Calculated properties

a learned potential, quasi-harmonic to first order, on a structure that the potential relaxed and DFT didn't run on Ni2Si5P7 in Imm2 finished: axial thermal expansivity (1/c)(dc/dT) at 300 K from an ML potential = 5.3 ×10⁻⁶ K⁻¹